Q: What does r²SCAN+U give for monoclinic MnCrO<sub>4</sub>H [P2<sub>1</sub>]?
A: The max. atomic moment is 2.57 μB, the saturation magnetization is 0.00 T and the ferromagnetic stabilization energy relative to the lowest competing magnetic order is -11 meV per magnetic atom.

Q: What does r²SCAN+rVV10 give for rhombohedral MnCdO<sub>3</sub> [R-3]?
A: The max. atomic moment is 2.49 μB, the saturation magnetization is 0.00 T and the ferromagnetic stabilization energy relative to the lowest competing magnetic order is -10.2 meV per magnetic atom.

Q: What does r2SCAN give for monoclinic MnBr<sub>3</sub> [C2/m]?
A: The max. atomic moment is 3.74 μB, the saturation magnetization is 0.00 T and the ferromagnetic stabilization energy relative to the lowest competing magnetic order is -29 meV per magnetic atom.

Q: What does r²SCAN+U give for trigonal V<sub>2</sub>LiF<sub>6</sub> [P-31c]?
A: The max. atomic moment is 2.20 μB and the saturation magnetization is 0.59 T.